Simulation summary

r²SCAN run on In2GaAs3 (Imm2) finished: V/N = 26 Å3/atom
r²SCAN run on CrTe2, sheet, +1.6% uniaxial strain along a shortest lattice vector, other dimensions held finished: DOS near EF (about ±0.2 eV) = 0.408 states/eV per atom, spin polarization near the Fermi level = 51.34 %, max. atomic spin moment ms = 2.997 μB
HSE06@PBE run on Cd3SSeTe (Imm2), +2% biaxial strain in the (001) plane, other dimensions held finished: calculated smallest valence-to-conduction band gap at the same k-point = 1.085 eV
SevenNet-l3i5 (machine-learned potential) run on Cu2OSe (R-3m) finished: V/N = 13 Å3/atom